Computed values

Within mBEEF, Co3Ni3Cu in P63/m is found to have an electronic DOS in a window of about ±0.4 eV centered on the Fermi energy of 0.897 states/eV per atom, a degree of spin polarisation around EF of -67.13 % and a maximum spin magnetic moment on a single atom of 1.945 μ_B.
Within SevenNet-0 (machine-learned potential), a neutral S vacancy (next to 1 Hf and 2 V) in a sheet of HfVS2Se2 (36-atom cell, from the pure elements) is found to have an energy of formation of 1.25 eV.
orthorhombic Y₂Rh₂In(010) surface in Immm (5.8 Å thick layer) was studied in PBEsol+DMFT, where its long-time d-shell moment in the paramagnet (maximum over sites) equals 0.051 μ_B, its largest instantaneous d-electron local moment equals 1.196 μ_B and its mass enhancement m*/m equals 1.039.
Neutral H at an interstitial site in tetragonal BaTiN₂ in P4/nmm (32-atom simulation cell, with respect to the elemental phases) was studied in SevenNet-l3i5 (machine-learned potential), where its energy of formation equals 0.22 eV.